crystal, symmetry, theory, result
NaFe3O5, Pnnm, r2SCAN+U, principal component of the electric field gradient at the sodium site -1.07 ×10²¹ V/m²; Na quadrupolar asymmetry parameter η_Q 0.91; magnitude of e²qQ/h at the Na site 2.69 MHz; highest Na NQR frequency 1.52 MHz
tetragonal Pt4Cu, I4/m, r²SCAN, bulk modulus B 250 GPa